First-principles data

InNa3Pu3Se8 (space group R-3m, No. 166) | r²SCAN+rVV10 | magnetic moment per atom 0.93 μB per atom
perovskite CaMnO3 (space group Pnma, No. 62) | HSE | largest magnitude of the magnetisation integrated over one Mn-centred atomic sphere 2.56 μB [measured: ordered moment = 2.75 μB (orthorhombic perovskite, for Mn)]
C5H6Cl2GaN (space group P-1, No. 2) | r²SCAN+rVV10 | H–C nearest-neighbor distance 1.08 Å | N–C nearest-neighbor distance 1.34 Å | H–Ga nearest-neighbor distance 1.53 Å | Ga–Cl nearest-neighbor distance 2.20 Å
As4Ba3Si2 (space group C2/c, No. 15) | r²SCAN+rVV10 | mean Ba Bader volume 29.1 Å3 | mean Si Bader volume 16.0 Å3 | mean As Bader volume 38.1 Å3
AuSi (space group C2/m, No. 12) | r²SCAN | mean Au Bader volume 23.7 Å3 | mean Si Bader volume 14.0 Å3
Br5Ga2La (space group C2/c, No. 15) | r²SCAN+rVV10 | hole mass 10° off [10−1] 0.52 m_0 | hole effective mass along [010] 2.7 m_0 | valence-band hole effective mass at an angle of 20° to the reciprocal axis c* 3.4 m_0
Ag2Br6KV (space group P1, No. 1) | r²SCAN+U+rVV10 | vanadium site moment 1.88 μB
IrLi2Si3 (space group P63/mmc, No. 194) | r²SCAN | volume-normalized absorption cross section of a small nanosphere in water (400–700 nm) 8.7 μm²/μm³ | volume-normalized absorption cross section of a small nanosphere in water (700–1350 nm) 9.1 μm²/μm³
SrSmCuTe3 (space group Cmcm) | r²SCAN+rVV10 (remark: 4f levels left out) | E_hull 0.0 meV/atom | density ρ 6.30 g/cc | formation energy per atom including spin-orbit coupling -1.409 eV/atom
L21 AlCo2Fe | r²SCAN (remark: metallic, and in good metals electrons carry most of the heat) | κ_e at room temperature (Wiedemann–Franz, PBEsol) 140 W m⁻¹ K⁻¹ | B/G 1.70 | longitudinal wave speed c_L 7.05 km/s | shear sound velocity 4.05 km/s | mean sound speed 4.49 km/s | characteristic Debye temperature Θ 596 K | glass limit of κ_lat 1.7 W m⁻¹ K⁻¹
P4Pd4Sc3 (space group Immm, No. 71) | r²SCAN | volume 15.7 Å^3/atom
IrPtB (space group P21/m) | r²SCAN | PDOS(E_F) of iridium 5d orbitals per eV per atom of Ir 0.47 | PDOS(E_F) of platinum 5d orbitals per eV per atom of Pt 0.36 | PDOS(E_F) of boron 2p orbitals per eV per atom of B 0.10
MnInF3 (space group Pm-3m) | r²SCAN+U | mean Bader charge on manganese atoms 1.64 e | mean Bader charge on indium atoms 0.94 e | mean Bader charge on fluorine atoms -0.86 e
Cu3La3Ni (space group Imm2, No. 44) | r²SCAN | EFG V_zz (Ni) -5.45 ×10²¹ V/m² | nickel electric field gradient (EFG) asymmetry parameter 0.90 | unsigned quadrupole coupling constant (QCC) of Ni 21.3 MHz | position of the highest-frequency peak in the nickel NQR spectrum 12.0 MHz
S6SrY4 (space group Cmcm, No. 63) | r²SCAN | intensity reflection coefficient at 450 nm 13 % | intensity reflection coefficient at 550 nm 14 % | intensity reflection coefficient at 633 nm 20 % | intensity reflection coefficient at 650 nm 20 %
ordered Ga1.75Al0.25O3 (space group P-1, No. 2) | r²SCAN shifted to the HSE06 gap | refractive index at 589 nm for light polarized at 36° to b 1.85 | real part of the refractive index at 589 nm with the electric field 39° off the a axis 1.87 | n(589 nm) at 42° from c 1.87